First-principles data

[RPBE ΔSCF on r²SCAN+rVV10 geometries] uncovered (111) face of copper, surface Cu atom (bonded to H and 9 Cu, and to Si of the adsorbate; 0.1 Å above the adsorbate-free surface's top heavy atom; one of 2 alike) beside intact adsorbed SiH2(NHtBu)2, adsorbate coverage of 0.67 per nm² (remark: its lab check passed, but had no case like this): BE(Cu 2p3/2) relative to the Fermi edge with single-line experimental calibration = 933.28 eV, Cu 2p3/2 chemical shift referenced to the substrate's own Cu 2p3/2 line = 0.47 eV